formula; space group; case; method; migration barrier for interstitial Li along the easiest path, by HSE06 [eV]
ZrSi2O6; C2/c; ion: Li, by: interstitial, directions: 1; HSE06 (on a learned potential's structures, which DFT didn't relax again where its forces were small, with any size correction from that potential's own relaxations, and in HSE06's lattice); 0.782
β′-MoO3; P21/c, no. 14; ion: Li, by: interstitial, directions: 1; a search for hops corrected in HSE06 (with a learned potential, which alone relaxed some or all structures); 0.41
Ga2MnO4; Fd-3m, no. 227; ion: Li, by: interstitial, directions: 1; HSE06 (on a learned potential's structures, which DFT didn't relax again where its forces were small, with any size correction from that potential's own relaxations, and in HSE06's lattice); 0.283